formula & symmetry & case & functional & electronic DOS in a window of about ±0.2 eV centered on the Fermi energy [states/eV per atom] & elastic strain energy [meV atom⁻¹] & applied uniaxial stress (σ > 0 for tension) [GPa] \\
\hline
Si$_6$V$_2$W & C222, #21 & -1% uniaxial strain parallel to [001] & HSE & 0.237 & 1.842 & -4.894 \\